Computed values

non-crystalline Ga-Zn oxide of metal composition Ga:Zn = 1:1, O atom (bonded to 1 Ga and 2 Zn; 3.32 Å from the defect) at an O vacancy (charge +2; the missing O was bonded to 1 Ga and 3 Zn; nearest metals Ga at 2.1 Å, Zn at 2.2 Å, Zn at 2.3 Å, Zn at 2.4 Å and Zn at 3.7 Å); r2SCAN meta-GGA (remark: not checked against measurements; a learned potential made the glass; without the cell's charged background, about 0.2 eV higher per unit of positive charge; with the core hole its sign may differ); initial-state O 1s binding energy relative to the average for oxygen in the defect-free film -0.36 eV; initial-state chemical shift of the O 1s XPS binding energy from the same atom's defect-free value 0.34 eV
Pt(111) (clean surface), ordered monolayer of the sulfonic acid C12H26O3S (R-SO3H → RSO3* + ½ H2, R = dodecyl), 3.75 molecules per nm², 1 per cell; rev-vdW-DF2 (remark: this kind of calculation missed its lab check; such changes were mostly too negative); work function change upon coating -0.25 eV
β-Si3N4 (P63/m), Ge on Si's site next to Hf on Si's site, charge -1, spin 1/2, about C1 symmetry, nucleus: Ge with 4 N at 1.79 to 1.83 Å, part of the defect, 3.33 Å from the atom with the most spin; PBEsol on HSE06 geometries (remark: this charge is never the stable one); nuclear quadrupole coupling constant C_Q of ⁷³Ge 18.6 MHz; spin density integrated over the atom's Voronoi cell 0.003 electrons
near-interface As_Ga in the pseudomorphic In0.5Ga0.5As/InP(001) heterostructure, 5.2 Å into the In0.5Ga0.5As from interface 1, at a site bonded to 4 As; HSE06 hybrid DFT (remark: one site in one model; this method missed its lab check); trap energy E_T − E_v in In0.5Ga0.5As band-edge reference, vertical transition +2 → +1 0.37 eV; relaxation energy after the vertical transition from charge +2 to +1 0.18 eV; trap energy E_T − E_v in In0.5Ga0.5As band-edge reference, vertical transition +1 → +2 0.03 eV; relaxation energy after the vertical transition from charge +1 to +2 0.17 eV; 1D configuration coordinate offset ΔQ, charge states +2/+1 2.2 amu^½ Å
CHOH(ads) → COH(ads) + H(ads) on RuAl(110) with mixed Al/Ru termination; r²SCAN+rVV10//rev-vdW-DF2 (remark: the same calculation in rev-vdW-DF2 missed its lab check; the saddle is mainly another motion than the bond's breaking; the slab's lower magnetic state isn't used); activation energy from the adsorbed reactant 0.36 eV
MgO (Fm-3m), Pd on Mg's site, neutral, 2 unpaired electrons, 1e20 defects/cm³; r²SCAN + T-matrix and Boltzmann transport (remark: this method missed its lab check; leaves out scattering by the defect's spin or reorientation); average inverse relaxation time for phonon-defect scattering at 2 THz 1.4 ns⁻¹; average inverse relaxation time for phonon-defect scattering at 3 THz 10 ns⁻¹; average inverse relaxation time for phonon-defect scattering at 4 THz 81 ns⁻¹; average inverse relaxation time for phonon-defect scattering at 6 THz 130 ns⁻¹; average inverse relaxation time for phonon-defect scattering at 8 THz 49 ns⁻¹; average inverse relaxation time for phonon-defect scattering at 12 THz 110 ns⁻¹
Mn substituting for Si at the (131) twin boundary in C54 TiSi2, one solute atom per 0.73 nm², with a the shortest axis and c the longest; DFT (PBEsol) (remark: not checked against measurements); segregation energy at the most stable site, relative to a substitutional site in bulk TiSi2 (negative = favorable segregation) -0.82 eV
CuAu-I ordered InGaAs2 (P-4m2, No. 115), S replacing As paired with Be replacing Ga (S_As–Be_Ga), In and Ga in alternate (001) planes (the real alloy is mostly random), charge 0, atom: Be with 1 S at 2.31 Å and 3 As at 2.31 to 2.32 Å, part of the defect; r2SCAN meta-GGA; ground-state partial charge on beryllium from Bader analysis 1.56 e
MgZnSe2 (P-4m2, No. 115), As replacing Se (As_Se), an ordered alloy, in the growth that favours it most, with chemical potentials relative to the elements of -0.2 eV for As and -1.46 eV for Se; r²SCAN+rVV10 with HSE06 band edges (remark: a lower state may be missing; an unsure finite-size correction; not checked against measurements); E_form at the VBM (q = +5) 1.51 eV
4H-SiC (P63mc), Ag on Si's site, 4H polytype, charge 0, spin 3/2, on the hexagonal site of Si, about C3v symmetry, nucleus: C with 4 Si at 1.87 to 1.89 Å, 4.78 Å from the atom with the most spin, mean of 6 alike; DD-PBE0 on HSE06 geometries; isotropic ¹³C hyperfine coupling constant 4.05 MHz; anisotropic ¹³C HFC A_aniso (A∥ = A_iso + 2A_aniso) 1.68 MHz; spin density integrated over the atom's Voronoi cell 0.043 electrons
W(110)-(2×1) with 0.5 ML of O in threefold hollow sites, surface W atom (bonded to 10 W, and to F of the adsorbate; 1.2 Å below the adsorbate-free surface's top heavy atom) beside reacted MoF6 (split into F5Mo (on O and W) and F (on W)), coverage 0.88 per nm²; PBEsol ΔSCF on r²SCAN+rVV10 geometries (remark: its lab check passed, but had no case like this; other products may be lower); E_B(W 4f7/2) (E_F = 0, calibrated to one experimental line) 31.32 eV; W 4f7/2 CLS relative to the substrate component -0.08 eV
HfSiO4 (hafnium orthosilicate) (I41/amd, No. 141), Co replacing Hf (Co_Hf), charge 0, spin 5/2, about Cs symmetry, nucleus: O with 1 Si at 1.62 Å, 1 Co at 2.10 Å and 1 Hf at 2.10 Å, 2.1 Å from the atom with the most spin, mean of 2 alike; HSE06 hybrid DFT; l = 1 component of the spin population in the atom's PAW sphere 0.114 electrons
InN:Se (P6_3mc, N_Se = 4.5×10²⁰ cm⁻³, substitutional on 1.39% of the N sublattice), periodic array of neutral dopants, at the undoped r2SCAN lattice, no spin-orbit coupling; LAK on r²SCAN geometries (remark: not checked against measurements); rms electron–impurity matrix element times supercell volume at momentum transfer 0.37 Å⁻¹, 0.90 eV from the band edge 33 eV Å³
the first intermediate in the aqueous cleavage of the Si-O bond of Si(OH)3-OSn(OH)3 (a cluster model of a silicate of Sn) by water, 3 further explicit waters, in pure water, associative path; at this point: adduct; B3LYP-D4/C-PCM; silicon–oxygen separation along the bond to the leaving group 1.761 Å
monoclinic HfO2 (P21/c), F on O's site next to La on Hf's site, in its lowest form at each charge; DD-r²SCAN (remark: the supercell may bias an open shell's anisotropy; not checked against measurements); formation energy shift per percent of tensile biaxial (001) strain, q = +1, at E_F = E_V -207 meV/%; strain derivative of the defect formation energy under uniaxial tension along [100], charge state +1, Fermi level at the VBM -14 meV/%
lone N ad-atom on Zn(0001); transition-state theory on RPBE with r²SCAN+rVV10's prefactor (remark: the same calculation in r2SCAN+rVV10 missed its lab check on barriers); jump rate per path along the easiest diffusion direction at 25 °C 4400 s⁻¹; jump rate per path along the easiest diffusion direction at 100 °C 350000 s⁻¹; jump rate per path along the easiest diffusion direction at 250 °C 5.4e+07 s⁻¹; jump rate per path along the easiest diffusion direction at 400 °C 8.9e+08 s⁻¹